* orthorhombic Ba3Pd2P2 (No. 71): r²SCAN+rVV10 plasma frequency 1.96 eV, RMS Fermi velocity 3.60 ×10⁵ m/s, resistivity–mean free path product (ρλ) 49.0 ×10⁻¹⁶ Ω m², plasma frequency along the direction where it is lowest 0.70 eV, maximum plasma energy ħω_p 3.21 eV, ρλ along the most favorable axis 18.9 ×10⁻¹⁶ Ω m²
* C5H6AgN3O2 (Fdd2): r²SCAN+rVV10 shifted to the HSE06 gap threshold energy for direct absorption of 1 per micrometer 3.05 eV, calculated absorption edge offset above Eg 0.01 eV, threshold energy for direct absorption of 10 per micrometer 4.16 eV, 589 nm absorption coefficient due to k-conserving transitions 0.00 per μm, photovoltaic efficiency limit of a 0.5 μm film from direct optical transitions 3.2 %
* hexagonal Sc5Zr (No. 189): r2SCAN zirconium site moment 0.19 μB
* monoclinic CmSbBr6 (No. 5): HSE06 calculated minimum direct energy gap 3.82 eV, bandgap calculated with spin–orbit coupling (SOC) 3.49 eV
* rhombohedral PaTaMn2H6 (No. 166): r2SCAN bandgap calculated with spin–orbit coupling (SOC) 0.00 eV
* monoclinic C6H8N2O3S (No. 14): HSE06 calculated minimum direct energy gap 4.43 eV, bandgap calculated with spin–orbit coupling (SOC) 4.41 eV
* orthorhombic Zr3Mn6P5 (No. 59): r2SCAN density of states at the Fermi energy 0.50 per eV per atom
* Ca3Pd3Ga8 (Immm): r2SCAN 450 nm reflectance 54 %, 550 nm reflectance 58 %, 633 nm reflectance 59 %, 650 nm reflectance 59 %